| Crystal | Space group | Case | Method | Remark | Result |
|---|---|---|---|---|---|
| ordered Zr0.5Ti0.5N | #123 | dilute O dopant on a N site (O_{N}) | DFT (r2SCAN) | - | solution energy E_sol at solute saturation 0.32 eV; volume change ΔV 1.4 Å³ per solute atom |
| Cr3Ge | Pm-3n | dilute Rh solute | DFT (r2SCAN) | it replaces Cr | solution energy E_sol at solute saturation 0.60 eV; volume change ΔV 13.3 Å³ per solute atom; magnetic moment of the solute atom 0.2 μB |
| δ-vanadium nitride | - | dilute S dopant | DFT (r2SCAN) | it replaces N | solution energy E_sol at solute saturation 2.55 eV; volume change ΔV 11.1 Å³ per solute atom |
| MoRu7 | #187 | dilute Mn dopant | DFT (r2SCAN) | it replaces Ru | solution energy E_sol at solute saturation 0.36 eV; volume change ΔV -0.2 Å³ per solute atom; magnetic moment of the solute atom 3.2 μB |
| Hf2C | #227 | dilute Si dopant | DFT (r2SCAN) | it replaces C | solution energy E_sol at solute saturation 2.90 eV; volume change ΔV 12.4 Å³ per solute atom |
| Ir2Si | #62 | dilute Mn dopant | DFT (r2SCAN) | it replaces Si | solution energy E_sol at solute saturation 0.49 eV; volume change ΔV 1.0 Å³ per solute atom; magnetic moment of the solute atom 3.4 μB |
| WCo3 | #187 | dilute Mn dopant | DFT (r2SCAN) | it replaces W; Another defect let the crystal relax to a form that is 4 meV per atom lower, so the crystal may be unstable, though in a metal so small a gain may come from the sampling of k-points | solution energy E_sol at solute saturation -0.45 eV; volume change ΔV -4.3 Å³ per solute atom; magnetic moment of the solute atom 2.8 μB |
| Zr3AlN | #63 | dilute Cu dopant | DFT (r2SCAN) | it replaces Al | solution energy E_sol at solute saturation 0.32 eV; volume change ΔV -3.4 Å³ per solute atom |
| orthorhombic ditungsten carbide | - | dilute Ga dopant | DFT (r2SCAN) | it replaces W | solution energy E_sol at solute saturation 1.99 eV; volume change ΔV 0.0 Å³ per solute atom |
| L10 CoPt | - | dilute Si dopant | DFT (r2SCAN) | it replaces Co | solution energy E_sol at solute saturation 0.73 eV; volume change ΔV 3.2 Å³ per solute atom |
| Zr5SiSb3 | P63/mcm | dilute Ga solute | DFT (r2SCAN) | it replaces Si | solution energy E_sol at solute saturation -0.01 eV; volume change ΔV 1.5 Å³ per solute atom |
| mitrofanovite Pt3Te4 | - | dilute Ba dopant | r2SCAN+rVV10 | it replaces Te | solution energy E_sol at solute saturation 1.46 eV; volume change ΔV 10.4 Å³ per solute atom |